When the gas-phase DEA pathway of Co(CO)₂(NO)(NH₃) with Co(CO)₂(NH₃)⁻ as the ionic fragment and NO as the neutral fragment is calculated with PBE0-D3(BJ)//ωB97X-D3(BJ) (remark: not checked against measurements; the double hybrid and the other functionals disagree), the minimum energy thermochemically required for the reaction at 0 K is 1.67 eV.
When the gas-phase dissociative electron attachment e⁻ + GeH(OMe)2 → Ge(OMe)2⁻ + H is calculated with r²SCAN-D4//ωB97X-D3(BJ) (remark: not checked against measurements), the minimum energy thermochemically required for the reaction at 0 K is 0.86 eV.
When dissociative ionization of gas-phase SbOCl by electron impact to give SbO⁺ + Cl + 2e⁻ is calculated with PBE0-D3(BJ)//ωB97X-D3(BJ) (remark: not checked against measurements), the minimum energy thermochemically required for the reaction at 0 K is 11.63 eV.
We ran r²SCAN-D4//ωB97X-D3(BJ) on the loss of F⁻ from SiF₂Br on gas-phase electron attachment to leave neutral SiFBr (remark: not checked against measurements) and found that its minimum energy thermochemically required for the reaction at 0 K is 1.57 eV.
We ran B2GP-PLYP-D3(BJ)//ωB97X-D3(BJ) on the gas-phase DEA pathway of IrF₃(NH₂) with IrF₃⁻ as the ionic fragment and NH₂ as the neutral fragment (remark: not checked against measurements; a ground state's spin is unsure) and found that its minimum energy thermochemically required for the reaction at 0 K is 0.19 eV.
When the gas-phase dissociative ionization e⁻ + Ni(CO)(PMe3) → Ni(PMe3)⁺ + CO + 2 e⁻ is calculated with r²SCAN-D4//ωB97X-D3(BJ) (remark: not checked against measurements; the double hybrid and the other functionals disagree), the minimum energy thermochemically required for the reaction at 0 K is 8.45 eV.
When the gas-phase dissociative ionization e⁻ + In(SH) → In⁺ + SH + 2 e⁻ is calculated with B2GP-PLYP-D3(BJ)//ωB97X-D3(BJ) (remark: not checked against measurements), the minimum energy thermochemically required for the reaction at 0 K is 8.96 eV.
We ran r²SCAN-D4//ωB97X-D3(BJ) on the dipolar dissociation (DD) channel e⁻ + NbO(OH) → [OH]⁻ + [NbO]⁺ + e⁻ (gas phase) (remark: not checked against measurements) and found that its minimum energy thermochemically required for the reaction at 0 K is 10.49 eV.
When the gas-phase DEA channel AlH₂(OH) + e⁻ → AlH₂ + OH⁻ is calculated with ωB97M-V//ωB97X-D3(BJ) (remark: not checked against measurements), the minimum energy thermochemically required for the reaction at 0 K is 3.88 eV.
We ran B2GP-PLYP-D3(BJ)//ωB97X-D3(BJ) on the gas-phase dissociative ionization e⁻ + HfF3(NMe2) → HfF3⁺ + NMe2 + 2 e⁻ (remark: not checked against measurements) and found that its minimum energy thermochemically required for the reaction at 0 K is 12.25 eV.
When the gas-phase dissociative ionization e⁻ + Ag(Me-amd) → Ag⁺ + Me-amd + 2 e⁻ (Me-amd: N,N'-dimethylacetamidinato) is calculated with r²SCAN-D4//ωB97X-D3(BJ) (remark: not checked against measurements), the minimum energy thermochemically required for the reaction at 0 K is 9.57 eV.
We ran r²SCAN-D4//ωB97X-D3(BJ) on the gas-phase dissociative electron attachment e⁻ + CF2ICF2I → CF2ICFI + F⁻ (parent molecule: tetrafluoro-1,2-diiodoethane) (remark: not checked against measurements) and found that its minimum energy thermochemically required for the reaction at 0 K is 1.36 eV.
We ran PBE0-D3(BJ)//ωB97X-D3(BJ) on the gas-phase dissociative ionization e⁻ + MoO2Cl(NMe2) → MoO2Cl + NMe2⁺ + 2 e⁻ (remark: not checked against measurements; a ground state's spin is unsure; the ion is taken intact, though it has a lower isomer) and found that its minimum energy thermochemically required for the reaction at 0 K is 12.29 eV.
We ran B2GP-PLYP-D3(BJ)//ωB97X-D3(BJ) on the gas-phase dissociative ionization e⁻ + InBr3(NHMe2) → InBr2(NHMe2)⁺ + Br + 2 e⁻ (remark: not checked against measurements) and found that its minimum energy thermochemically required for the reaction at 0 K is 10.10 eV.
When the gas-phase dissociative electron attachment e⁻ + TaCl5(NMe3) → TaCl4(NMe3)⁻ + Cl is calculated with B2GP-PLYP-D3(BJ)//ωB97X-D3(BJ) (remark: not checked against measurements), the minimum energy thermochemically required for the reaction at 0 K is 2.20 eV.
We ran B2GP-PLYP-D3(BJ)//ωB97X-D3(BJ) on the gas-phase electron-impact dissociative ionization e + ScCl₃(OH₂) → ScCl₃⁺ + H₂O + 2e (remark: not checked against measurements) and found that its minimum energy thermochemically required for the reaction at 0 K is 12.22 eV.
When the Br-loss channel forming SbH⁻ in DEA to gaseous SbHBr is calculated with B2GP-PLYP-D3(BJ)//ωB97X-D3(BJ) (remark: not checked against measurements), the minimum energy thermochemically required for the reaction at 0 K is 1.44 eV.
We ran B2GP-PLYP-D3(BJ)//ωB97X-D3(BJ) on dissociative ionization of gas-phase HfFCl by electron impact to give HfCl⁺ + F + 2e⁻ (remark: not checked against measurements) and found that its minimum energy thermochemically required for the reaction at 0 K is 13.82 eV.
We ran PBE0-D3(BJ)//ωB97X-D3(BJ) on the gas-phase ion-pair formation e⁻ + Te(tBu) → Te⁻ + tBu⁺ + e⁻ (remark: not checked against measurements) and found that its minimum energy thermochemically required for the reaction at 0 K is 6.78 eV.
We ran ωB97M-V//ωB97X-D3(BJ) on dissociative ionization of gas-phase GeH₃(SH) by electron impact to give GeH₂(SH)⁺ + H + 2e⁻ (remark: not checked against measurements) and found that its minimum energy thermochemically required for the reaction at 0 K is 10.73 eV.
When the gas-phase electron-impact dissociative ionization GeBrI₂ + e⁻ → I⁺ + GeBrI + 2e⁻ is calculated with ωB97M-V//ωB97X-D3(BJ) (remark: not checked against measurements), the minimum energy thermochemically required for the reaction at 0 K is 11.19 eV.
We ran PBE0-D3(BJ)//ωB97X-D3(BJ) on the gas-phase DEA pathway of SbH₂(NCO) with SbH₂⁻ as the ionic fragment and NCO as the neutral fragment (remark: not checked against measurements) and found that its minimum energy thermochemically required for the reaction at 0 K is 1.85 eV.
When the gas-phase dissociative ionization e⁻ + Sc(OMe)2 → Sc(OMe)⁺ + OCH3 + 2 e⁻ is calculated with PBE0-D3(BJ)//ωB97X-D3(BJ) (remark: not checked against measurements), the minimum energy thermochemically required for the reaction at 0 K is 10.62 eV.
We ran CCSD(T)//ωB97X-D3(BJ) on the loss of Br⁻ from MoClBr₄ on gas-phase electron attachment to leave neutral MoClBr₃ (remark: not checked against measurements; some of this molecule's thresholds have a large triples correction) and found that its minimum energy thermochemically required for the reaction at 0 K is -2.01 eV.